Computed values

formula  symmetry  case  functional  remark  result
polar o-phase (Pca21) ZrO2 (101) film with 8 layers of metal ions and vacuum on both sides  -  polarization along c, 1 F⁻ adsorbed on the positive surface and 1 H⁺ on the negative surface per 37 Å² cell  r2SCAN+rVV10  not checked against measurements  effective coordination number in cation layer 1, counted from the positively polarized surface 5.1; effective coordination number in cation layer 2, counted from the positively polarized surface 6.6; effective coordination number in cation layer 3, counted from the positively polarized surface 6.8; effective coordination number in cation layer 4, counted from the positively polarized surface 6.7; effective coordination number in cation layer 5, counted from the positively polarized surface 6.7; effective coordination number in cation layer 6, counted from the positively polarized surface 6.8
clean (110) facet of Mo  -  reaction C6H6N* + H2O → aniline + OH* at a full inhibitor layer of aniline (bound by aniline → C6H6N* + ½ H2; 2.6 per nm²), 1.54 nm² surface unit cell  RPBE//r2SCAN+rVV10  r2SCAN+rVV10 missed its lab check on layers' densities and losses  ETS − EIS, with the adsorbed state as initial state (IS) 1.78 eV; saddle-point energy relative to the isolated reactants 1.77 eV; reaction energy to the adsorbed products, relative to the separated reactants 1.39 eV; reaction energy from the separated reactants to the separated products -0.03 eV; overall energy change from isolated reactants to isolated products (with annealing of the surface) -0.50 eV; energy required to desorb the gaseous product -1.43 eV
amorphous InGaZnO4 (cooled at 3 K/ps)  -  O atom (neighbours Ga at 1.85 Å (which has 4 O), In at 2.06 Å (5 O), In at 2.26 Å (5 O); 3.21 Å from the defect) at an O vacancy (charge 0; the missing O was bonded to 3 In and 1 Zn; nearest metals Zn at 1.7 Å, In at 1.8 Å, In at 2.6 Å, In at 3.1 Å and In at 3.3 Å)  DFT-r2SCAN  such values missed their lab check; a learned potential made the glass  ¹⁷O QCC (C_Q) 5.07 MHz; EFG tensor asymmetry 0.30
the fcc Ir(111) / 4 atomic planes of rock-salt ZrN(001) / fcc Ir(111) junction  -  listed from the bottom up, matched at 5:3:5 surface cells, strained by up to 1.8%, each crystal's close-packed rows turned from the last one's by 14° then 14°, the two leads aligned  PBEsol + SOC + Landauer transport  the same calculation in r2SCAN missed its lab check on sharp joins of pure metals; an idealized interface  resistance-area product 19.7 fΩ m²; electron reflection coefficient R (mean) 97.3 %; Landauer conductance per unit cross-sectional area 0.04932 ×10¹⁵ S/m²
SiCl2I2* on the Si-terminated RhSi(011) surface (MnP structure type, axes b < a < c)  -  -  rev-vdW-DF2  -  closest I(ads)–Si(surf) contact 2.91 Å; closest I(ads)–Rh(surf) contact 2.81 Å; maximum Cl-Si bond length within the adsorbate 2.07 Å; maximum Si-I bond length within the adsorbate 2.57 Å
cation-terminated In0.5Ga0.5As(001)/Al2O3 heterostructure  -  O atom (bonded to 3 Al at 1.78 to 1.83 Å; 2.5 Å from the defect's centre; 2.5 Å into the amorphous Al2O3 from the interface) at an O vacancy (charge 0; 3.3 Å into the amorphous Al2O3 from the interface) in a stack  HSE06 ΔSCF  atoms' shifts narrowly missed their lab check; one small model of the interface; the alloy is an ordered stand-in  ΔBE (O 1s, same atom, with defect minus without) -0.13 eV
ferroelectric orthorhombic HfO2  -  interstitial hydrogen atom (H_{i}), charge 0, spin 1/2, about C1 symmetry, nucleus: Hf with 7 O at 2.05 to 2.22 Å, 4.6 Å from the atom with the most spin  r2SCAN on HSE06 geometries  hardly checked against measurements for such a metal; this charge is never the stable one; the electron may be partly the host's own; the orbital term is left out, and may be large; the isotropic part lacks core polarization  ¹⁷⁷Hf Fermi contact hyperfine interaction 27.6 MHz; b(¹⁷⁷Hf) in A∥ = a + 2b 0.90 MHz
Au2ScAl  No. 225  r2SCAN-optimized geometry  DFT-r2SCAN  -  ρ₀λ product (constant mean free path approximation) 10.4 ×10⁻¹⁶ Ω m²
aqueous equilibrium [Fe(C2H7O7P2)(H2O)4]²⁺ + H2O ⇌ [Fe(C2H7O7P2)(OH)(H2O)4]⁺ + H⁺  -  ligand, in any protonation state: 1-hydroxyethane-1,1-diphosphonate  r2SCAN-D4/SMD//B3LYP-D4 with no outer waters and a literature proton hydration energy  the same calculation in ωB97M-V/SMD missed its lab check; the method's mean absolute error on like measurements is 4.0 log units  ionisation constant pKa at 25 °C -5.2
amorphous In-Ga-Zn oxide (In:Ga:Zn = 2:1:1)  -  In atom (with a share of the trapped electrons; neighbours O at 2.09, 2.17, 2.18, 2.21 and 2.42 Å; nearest metal Ga at 2.80 Å; 2.01 Å from the defect) at an O vacancy (charge 0; the missing O was bonded to 2 In, 1 Ga and 1 Zn; nearest metals Ga at 1.7 Å, In at 2.0 Å, In at 2.2 Å, Zn at 2.2 Å and Zn at 3.1 Å)  DFT-r2SCAN  a learned potential made the glass; it may ionize in a larger cell  number of s electrons gained within the atom's sphere on introducing the defect 0.06
amorphous Ga2O3  -  O atom (neighbours Ga at 1.85 Å (which has 4 O), Ga at 1.85 Å (4 O), Ga at 2.25 Å (5 O)), defect-free, quenched sample 1, 1 eV broadening, energy scale calibrated to ZnO's measured peak  r2SCAN with half a core hole  such values missed their lab check; a learned potential made the glass  leading-edge position of the O K-edge XAS at σ_abs = 0.25 Mb 532.42 eV; E_centroid (O K-edge XAS, 528–548 eV) 538.81 eV; energy of the 1st of 3 peaks in the oxygen K-edge X-ray absorption spectrum 534.0 eV; hν at the 2nd of 3 O K-edge absorption maxima 538.0 eV; oxygen K-edge NEXAFS peak position (3rd peak out of 3) 542.7 eV
Ge  -  vacancy (VGe), at the measured lattice, charge -3, spin 1/2, about C1 symmetry, nucleus: Ge with 3 Ge at 2.49 to 2.54 Å, 3.19 Å from the atom with the most spin  DD-PBE0 on HSE06 geometries  probably depends on the cell's size; sensitive to the k-mesh  N↑ − N↓ in the atom's Voronoi cell 0.099 electrons
a-InGaZnO (In:Ga:Zn = 3:1:1)  -  In atom (bonded to 5 O; to 6 O without the defect; 3.02 Å from the defect) at an O vacancy (charge +2; the missing O was bonded to 2 In and 2 Zn; nearest metals In at 2.0 Å, Zn at 2.3 Å, Zn at 2.3 Å, In at 3.0 Å and Zn at 3.4 Å)  DFT-r2SCAN  such values missed their lab check, which had only other elements; a learned potential made the glass; includes a lasting rearrangement of the glass  QCC C_Q for In-115 -108 MHz; EFG tensor asymmetry 0.49
additional F atom in a-Ti37Al27C36  -  ensemble average over cells, no zero-point contribution  RPBE on rescaled r2SCAN geometries  not checked against measurements; a cell of the glass isn't fully settled; the glass itself settled at a site, which makes this unsure; a site's energy may be too low, if the glass itself settled; a most stable site has a host atom moved to another place, and a lower one may have been missed; a learned potential made the glass  dissolution energy per atom from gaseous F2 at the most stable site -3.37 eV
solution-phase equilibrium [Pb(H2PO4)(H2O)4]⁺ ⇄ [Pb(HPO4)(H2O)3] + H⁺ + H2O (solvent: water)  -  ligand, in any protonation state: phosphate  PBE0-D3(BJ)/SMD//B3LYP-D4 with no outer waters and a literature proton hydration energy  the same calculation in ωB97M-V/SMD missed its lab check; the method's mean absolute error on like measurements is 4.1 log units  ionisation constant pKa at 25 °C 3.7
a 6-atom Pt cluster on TiN(111), with a full layer of O in the places of the next N  -  lowest heaped or upright form  r2SCAN+rVV10  an idealized termination  shortest intracluster Pt–Pt distance 2.39 Å; shortest distance to a surface O atom 2.05 Å; Σq_Bader over the cluster atoms 0.43 e; Hirshfeld net spin population N↑ − N↓ of the cluster 1.8 μB; cluster–support adhesion energy, E_adh (gas-phase cluster fixed in the adsorbed geometry as reference, positive for binding) 4.20 eV